First-principles data

A surface N atom (bonded to 3 Si, and to Ru of the adsorbate; 1.1 Å below the adsorbate-free surface's top heavy atom) beside the adsorbed product of the step N-H* + RuCp2 → N-Ru(C5H5)* + CpH on β-Si3N4(0001) with 6.0 NH2 and 6.0 NH per nm² (coverage 0.67 per nm²) was studied in r2SCAN+rVV10 (remark: the product may have lower forms), where its distance from N to its nearest bonded Si neighbour equals 1.77 Å, its max. N-Si bond distance equals 1.78 Å and its r(N_surf–Ru_ads) equals 2.50 Å.